At the r2SCAN level, a Zn atom (bonded to 4 O; 2.45 Å from the defect) at interstitial H (charge -1; as a hydroxyl; nearest metals Zn at 2.4 Å, Zn at 2.7 Å, In at 2.7 Å, In at 2.7 Å and In at 2.8 Å) in non-crystalline In–Ga–Zn oxide with [In]:[Ga]:[Zn] = 1:3:6 (remark: not checked against measurements; a learned potential made the glass; metals trap two of the electrons, and in HSE06 such forms are almost never as stable as charge +1; includes a lasting rearrangement of the glass; without the cell's charged background, about 0.2 eV higher per unit of positive charge; with the core hole its sign may differ) shows an initial-state chemical shift of the Zn 1s binding energy from its mean in the defect-free film of -0.23 eV and a Zn 1s binding energy shift without final-state effects, relative to the same atom in the absence of the defect of -0.46 eV.
According to r2SCAN, a Zn atom (bonded to 5 O; 3.61 Å from the defect) at interstitial H (charge +1; as a hydroxyl; nearest metals Ga at 2.2 Å, Ga at 2.3 Å, Ga at 2.6 Å, Ga at 2.8 Å and Ga at 3.4 Å) in amorphous gallium-zinc oxide (2:1 Ga:Zn) (remark: not checked against measurements; a learned potential made the glass; without the cell's charged background, about 0.2 eV higher per unit of positive charge; with the core hole its sign may differ) has an initial-state chemical shift of the Zn 1s binding energy from its mean in the defect-free film of -0.14 eV and a Zn 1s binding energy shift without final-state effects, relative to the same atom in the absence of the defect of 0.04 eV.
At the r2SCAN level, a Zn atom (bonded to 4 O; 3.64 Å from the defect) at interstitial H (charge +1; as a hydroxyl; nearest metals Zn at 2.4 Å, Zn at 2.5 Å, Zn at 2.5 Å, Zn at 2.6 Å and Zn at 2.7 Å) in amorphous indium-zinc oxide (1:5 In:Zn) (remark: not checked against measurements; a learned potential made the glass; includes a lasting rearrangement of the glass; without the cell's charged background, about 0.2 eV higher per unit of positive charge; with the core hole its sign may differ) shows an initial-state chemical shift of the Zn 1s binding energy from its mean in the defect-free film of 0.05 eV and a Zn 1s binding energy shift without final-state effects, relative to the same atom in the absence of the defect of 0.25 eV.
According to r2SCAN, a Zn atom (bonded to 4 O; 3.61 Å from the defect) at an O vacancy (charge +2; the missing O was bonded to 3 In and 1 Ga; nearest metals In at 2.4 Å, In at 2.6 Å, Ga at 2.7 Å, In at 3.0 Å and Zn at 3.6 Å) in low-density a-InGaZnO4 (ρ = 4.75 g/cm³) (remark: not checked against measurements; a learned potential made the glass; the structure isn't a minimum in HSE06; includes a lasting rearrangement of the glass; without the cell's charged background, about 0.2 eV higher per unit of positive charge; with the core hole its sign may differ) has an initial-state chemical shift of the Zn 1s binding energy from its mean in the defect-free film of 0.39 eV and a Zn 1s binding energy shift without final-state effects, relative to the same atom in the absence of the defect of 0.25 eV.
At the r2SCAN level, a Zn atom (bonded to 4 O; to 5 O without the defect; 2.43 Å from the defect) at an O vacancy holding one H (charge +1; as H on metal; the missing O was bonded to 3 In and 1 Zn; nearest metals In at 2.1 Å, In at 2.2 Å, Zn at 2.4 Å, In at 2.8 Å and In at 3.4 Å) in non-crystalline In–Ga–Zn oxide with [In]:[Ga]:[Zn] = 10:1:1 (remark: not checked against measurements; a learned potential made the glass; without the cell's charged background, about 0.2 eV higher per unit of positive charge; with the core hole its sign may differ) shows an initial-state chemical shift of the Zn 1s binding energy from its mean in the defect-free film of 0.47 eV and a Zn 1s binding energy shift without final-state effects, relative to the same atom in the absence of the defect of 0.50 eV.
At the r2SCAN level, a Zn atom (bonded to 4 O; 3.26 Å from the defect) at interstitial H (charge -1; as H on metal; nearest metals Zn at 1.7 Å, Zn at 1.8 Å, Zn at 2.2 Å, Zn at 2.7 Å and Zn at 2.9 Å) in non-crystalline In–Ga–Zn oxide with [In]:[Ga]:[Zn] = 1:1:4 (remark: not checked against measurements; a learned potential made the glass; usually not the lowest form at this charge; without the cell's charged background, about 0.2 eV higher per unit of positive charge; with the core hole its sign may differ) shows an initial-state chemical shift of the Zn 1s binding energy from its mean in the defect-free film of -0.02 eV and a Zn 1s binding energy shift without final-state effects, relative to the same atom in the absence of the defect of -0.04 eV.
At the r2SCAN level, a Zn atom (bonded to 4 O; 3.79 Å from the defect) at interstitial H (charge -1; as a hydroxyl; nearest metals Zn at 2.5 Å, Zn at 2.6 Å, Ga at 2.9 Å, In at 3.4 Å and Ga at 3.5 Å) in amorphous In-Ga-Zn oxide (In:Ga:Zn = 1:1:2) (remark: not checked against measurements; a learned potential made the glass; metals trap two of the electrons, and in HSE06 such forms are almost never as stable as charge +1; without the cell's charged background, about 0.2 eV higher per unit of positive charge; with the core hole its sign may differ) shows an initial-state chemical shift of the Zn 1s binding energy from its mean in the defect-free film of -0.42 eV and a Zn 1s binding energy shift without final-state effects, relative to the same atom in the absence of the defect of 0.10 eV.
At the r2SCAN level, a Zn atom (bonded to 4 O; 2.26 Å from the defect) at interstitial H (charge -1; as a hydroxyl; nearest metals Zn at 2.3 Å, Zn at 2.6 Å, Zn at 2.6 Å, In at 2.7 Å and Ga at 3.0 Å) in non-crystalline In–Ga–Zn oxide with [In]:[Ga]:[Zn] = 5:1:3 (remark: not checked against measurements; a learned potential made the glass; it may ionize in a larger cell; metals trap two of the electrons, and in HSE06 such forms are almost never as stable as charge +1; without the cell's charged background, about 0.2 eV higher per unit of positive charge; with the core hole its sign may differ) shows an initial-state chemical shift of the Zn 1s binding energy from its mean in the defect-free film of 0.32 eV and a Zn 1s binding energy shift without final-state effects, relative to the same atom in the absence of the defect of 0.32 eV.
At the r2SCAN level, a Zn atom (bonded to 5 O; 3.98 Å from the defect) at an O vacancy holding one H (charge -1; as H on metal; the missing O was bonded to 3 In and 1 Ga; nearest metals Ga at 1.6 Å, In at 1.7 Å, In at 2.3 Å, In at 2.5 Å and Ga at 3.7 Å) in non-crystalline In–Ga–Zn oxide with [In]:[Ga]:[Zn] = 3:2:1 (remark: not checked against measurements; a learned potential made the glass; it may ionize in a larger cell; metals trap two of the electrons, and in HSE06 such forms are almost never as stable as charge +1; without the cell's charged background, about 0.2 eV higher per unit of positive charge; with the core hole its sign may differ) shows an initial-state chemical shift of the Zn 1s binding energy from its mean in the defect-free film of -0.08 eV and a Zn 1s binding energy shift without final-state effects, relative to the same atom in the absence of the defect of -0.01 eV.
At the r2SCAN level, a Zn atom (bonded to 5 O; 2.58 Å from the defect) at an O vacancy holding two H (charge 0; as two H on metals; the missing O was bonded to 4 In; nearest metals In at 2.1 Å, In at 2.2 Å, In at 2.2 Å, In at 2.3 Å and Zn at 3.5 Å) in amorphous indium-zinc oxide (1:1 In:Zn) (remark: not checked against measurements; a learned potential made the glass; with the core hole its sign may differ) shows an initial-state chemical shift of the Zn 1s binding energy from its mean in the defect-free film of -0.25 eV and a Zn 1s binding energy shift without final-state effects, relative to the same atom in the absence of the defect of -0.01 eV.
At the r2SCAN level, a Zn atom (bonded to 4 O; 2.85 Å from the defect) at interstitial H (charge -1; as H on metal; nearest metals Zn at 1.6 Å, Ga at 1.8 Å, Zn at 2.8 Å, Zn at 2.9 Å and Ga at 2.9 Å) in non-crystalline In–Ga–Zn oxide with [In]:[Ga]:[Zn] = 1:3:2 (remark: not checked against measurements; a learned potential made the glass; usually not the lowest form at this charge; without the cell's charged background, about 0.2 eV higher per unit of positive charge; with the core hole its sign may differ) shows an initial-state chemical shift of the Zn 1s binding energy from its mean in the defect-free film of -0.07 eV and a Zn 1s binding energy shift without final-state effects, relative to the same atom in the absence of the defect of 0.18 eV.
At the r2SCAN level, a Zn atom (bonded to 4 O; 2.32 Å from the defect) at interstitial H (charge -1; as a hydroxyl; nearest metals Zn at 2.3 Å, Zn at 2.4 Å, Zn at 2.5 Å, In at 2.8 Å and Zn at 3.0 Å) in amorphous In-Zn oxide (In:Zn = 1:2) (remark: not checked against measurements; a learned potential made the glass; metals trap two of the electrons, and in HSE06 such forms are almost never as stable as charge +1; without the cell's charged background, about 0.2 eV higher per unit of positive charge; with the core hole its sign may differ) shows an initial-state chemical shift of the Zn 1s binding energy from its mean in the defect-free film of 0.32 eV and a Zn 1s binding energy shift without final-state effects, relative to the same atom in the absence of the defect of -0.16 eV.
At the r2SCAN level, a Zn atom (bonded to 4 O; 3.18 Å from the defect) at interstitial H (charge -1; as a hydroxyl; nearest metals Zn at 2.4 Å, In at 2.5 Å, Zn at 2.6 Å, In at 2.6 Å and Zn at 2.8 Å) in amorphous In-Zn oxide (In:Zn = 1:3) (remark: not checked against measurements; a learned potential made the glass; metals trap two of the electrons, and in HSE06 such forms are almost never as stable as charge +1; includes a lasting rearrangement of the glass; without the cell's charged background, about 0.2 eV higher per unit of positive charge; with the core hole its sign may differ) shows an initial-state chemical shift of the Zn 1s binding energy from its mean in the defect-free film of -0.13 eV and a Zn 1s binding energy shift without final-state effects, relative to the same atom in the absence of the defect of 0.02 eV.
At the r2SCAN level, a Zn atom (bonded to 4 O; 3.69 Å from the defect) at an O vacancy holding one H (charge +1; as H on metal; the missing O was bonded to 2 In and 1 Ga; nearest metals In at 2.1 Å, In at 2.1 Å, Ga at 2.8 Å, Zn at 3.7 Å and Ga at 3.9 Å) in non-crystalline In–Ga–Zn oxide with [In]:[Ga]:[Zn] = 2:1:1 (remark: not checked against measurements; a learned potential made the glass; includes a lasting rearrangement of the glass; without the cell's charged background, about 0.2 eV higher per unit of positive charge; with the core hole its sign may differ) shows an initial-state chemical shift of the Zn 1s binding energy from its mean in the defect-free film of 0.09 eV and a Zn 1s binding energy shift without final-state effects, relative to the same atom in the absence of the defect of -0.04 eV.
According to r2SCAN, a Zn atom (bonded to 4 O; 3.29 Å from the defect) at an O vacancy (charge 0; the missing O was bonded to 2 Ga and 1 Zn; nearest metals Ga at 1.4 Å, Zn at 1.8 Å, Ga at 2.1 Å, Ga at 3.3 Å and Zn at 3.3 Å) in amorphous Ga-Zn oxide (Ga:Zn = 1:1) (remark: not checked against measurements; a learned potential made the glass; with the core hole its sign may differ) has an initial-state chemical shift of the Zn 1s binding energy from its mean in the defect-free film of 0.60 eV and a Zn 1s binding energy shift without final-state effects, relative to the same atom in the absence of the defect of 0.06 eV.
According to r2SCAN, a Zn atom (bonded to 4 O; 3.57 Å from the defect) at an O vacancy holding one H (charge +1; as H on metal; the missing O was bonded to 1 In, 1 Ga and 2 Zn; nearest metals Ga at 1.8 Å, Zn at 2.0 Å, In at 2.1 Å, Zn at 2.7 Å and Zn at 3.0 Å) in non-crystalline In–Ga–Zn oxide with [In]:[Ga]:[Zn] = 5:1:6 (remark: not checked against measurements; a learned potential made the glass; without the cell's charged background, about 0.2 eV higher per unit of positive charge; with the core hole its sign may differ) has an initial-state chemical shift of the Zn 1s binding energy from its mean in the defect-free film of -0.10 eV and a Zn 1s binding energy shift without final-state effects, relative to the same atom in the absence of the defect of 0.21 eV.